Simulation summary

| crystal | space group | case | functional | remark | result |
|---|---|---|---|---|---|
| Co3PO8 | R-3m | at 20 GPa | r2SCAN | - | reflectivity at 589 nm 21.74 %; RI at 589 nm 2.739; imaginary part of the refractive index at 589 nm 0.141; RI at 193 nm 1.224; imaginary part of the refractive index at 193 nm 1.656 |
| karelianite (divanadium trioxide) | - | - | r2SCAN | doubtful: two programs disagree under PBEsol | reflectivity at 589 nm 12.47 %; RI at 589 nm 1.795; imaginary part of the refractive index at 589 nm 0.625; imaginary part of the refractive index at 193 nm 1.095 |
| Mg$_{2}$In$_{2}$O$_{5}$ | P6$_{3}$/mmc, hexagonal | - | HSE06+BSE | - | reflectivity at 589 nm 12.50 %; RI at 589 nm 2.094 |
| CuAsN$_{2}$ | C2, monoclinic | - | PBEsol | - | reflectivity at 589 nm 29.54 %; RI at 589 nm 2.973; imaginary part of the refractive index at 589 nm 1.046; RI at 193 nm 2.049; imaginary part of the refractive index at 193 nm 1.441 |
| Ir$_{8}$Ni | I4/mmm, tetragonal | -1% biaxial strain in the (110) plane | r2SCAN | - | reflectivity at 589 nm 75.18 %; RI at 589 nm 3.055; imaginary part of the refractive index at 589 nm 5.727; RI at 193 nm 0.889; imaginary part of the refractive index at 193 nm 2.050 |
| tantalum disulphide (TaS$_{2}$) | R-3m, rhombohedral | at 2 GPa | LDA | - | reflectivity at 589 nm 33.66 %; RI at 589 nm 1.580; imaginary part of the refractive index at 589 nm 1.694; RI at 193 nm 2.474; imaginary part of the refractive index at 193 nm 2.265 |
| BaSr3O8 | Pmm2 | +3.38% shear strain between [001] and [100] | r2SCAN | - | reflectivity at 589 nm 7.199 %; RI at 589 nm 1.733; imaginary part of the refractive index at 589 nm 0.000; RI at 193 nm 1.976; imaginary part of the refractive index at 193 nm 0.148 |
| Ga$_{4}$NP$_{3}$ | P3m1, trigonal | +2% uniaxial strain along [1-100], other dimensions held | PBEsol | - | reflectivity at 589 nm 31.46 %; RI at 589 nm 3.535; imaginary part of the refractive index at 589 nm 0.255; RI at 193 nm 1.464; imaginary part of the refractive index at 193 nm 2.746 |
| ReFe$_{4}$Co$_{4}$Ni | P4mm, tetragonal | - | PBEsol | - | reflectivity at 589 nm 63.70 %; RI at 193 nm 1.123 |
| YAgO$_{3}$ | R-3c, rhombohedral | - | MS-B86bl | - | reflectivity at 589 nm 15.95 %; RI at 589 nm 1.648; imaginary part of the refractive index at 589 nm 0.912; RI at 193 nm 2.136; imaginary part of the refractive index at 193 nm 0.887 |
| CaMoO3 | I4/mcm | - | vdW-DF2 | - | reflectivity at 589 nm 12.67 %; RI at 589 nm 0.595; imaginary part of the refractive index at 589 nm 0.426; RI at 193 nm 2.303; imaginary part of the refractive index at 193 nm 0.989 |
| W3Pb | Pm-3n | +1.5% biaxial strain in the (111) plane | PBEsol | - | reflectivity at 589 nm 57.06 %; RI at 589 nm 4.731; RI at 193 nm 2.159; imaginary part of the refractive index at 193 nm 2.553 |
| Mg$_{7}$MnO$_{8}$ | P4/mmm, tetragonal | +1% uniaxial strain along [110] | PBEsol | - | reflectivity at 589 nm 9.699 %; RI at 589 nm 1.905; imaginary part of the refractive index at 589 nm 0.002; RI at 193 nm 2.001; imaginary part of the refractive index at 193 nm 0.495 |
| Ca$_{2}$In$_{3}$MnS$_{8}$ | R-3m, rhombohedral | - | PBEsol | - | reflectivity at 589 nm 24.12 %; RI at 589 nm 2.813; imaginary part of the refractive index at 589 nm 0.540; RI at 193 nm 1.748; imaginary part of the refractive index at 193 nm 1.923 |
| B2 TiPt | Pm-3m, cubic | - | WC | - | reflectivity at 589 nm 38.36 %; RI at 589 nm 1.645; imaginary part of the refractive index at 589 nm 1.918; RI at 193 nm 1.924; imaginary part of the refractive index at 193 nm 1.879 |
| HfTiP | P-62m, hexagonal | +0.5% uniaxial strain along [11-20] | rMS-RPBEl | - | reflectivity at 589 nm 62.31 %; RI at 589 nm 2.919; imaginary part of the refractive index at 589 nm 3.952; RI at 193 nm 2.205; imaginary part of the refractive index at 193 nm 2.284 |
| Cu$_{2}$AlBS$_{4}$ | C2, monoclinic | - | HSE06+BSE | - | reflectivity at 589 nm 21.27 %; RI at 589 nm 2.712 |
| rhombohedral AgBiSe2 | R-3m | at 6 GPa | LDA | - | reflectivity at 589 nm 67.42 %; RI at 589 nm 6.110; imaginary part of the refractive index at 589 nm 4.947; RI at 193 nm 1.083; imaginary part of the refractive index at 193 nm 1.521 |
| In2Al6Sb5As3 | P3m1 | -1.5% biaxial strain in the (0001) plane | PBEsol | - | reflectivity at 589 nm 39.66 %; RI at 589 nm 4.359; imaginary part of the refractive index at 589 nm 0.420; RI at 193 nm 0.929; imaginary part of the refractive index at 193 nm 2.316 |
| Ga$_{3}$Al$_{3}$N$_{4}$As$_{2}$ | P3m1, trigonal | - | r2SCAN | doubtful | reflectivity at 589 nm 15.89 %; RI at 589 nm 2.310; imaginary part of the refractive index at 589 nm 0.172 |
| PdTe$_{5}$ | C2/m, monoclinic | -2% biaxial strain in the (001) plane | PBEsol | doubtful: it relaxed to a cell whose proportions differ from the given one's by over 8% | reflectivity at 589 nm 81.52 %; RI at 589 nm 1.659; imaginary part of the refractive index at 589 nm 5.370; RI at 193 nm 1.850; imaginary part of the refractive index at 193 nm 1.722 |
| Ti$_{2}$SnMoS$_{8}$ | Pmm2, orthorhombic | - | rev-vdW-DF2 | - | reflectivity at 589 nm 36.63 %; RI at 589 nm 2.962; RI at 193 nm 1.606; imaginary part of the refractive index at 193 nm 2.277 |
| NiNbO3 | R-3c | - | PBEsol | doubtful: two programs disagree under PBEsol | reflectivity at 589 nm 35.90 %; imaginary part of the refractive index at 589 nm 1.867; imaginary part of the refractive index at 193 nm 1.265 |
| HfSn2 | Cmcm | - | LDA | - | reflectivity at 589 nm 57.68 %; RI at 589 nm 4.116; imaginary part of the refractive index at 589 nm 3.568; RI at 193 nm 0.745; imaginary part of the refractive index at 193 nm 2.756 |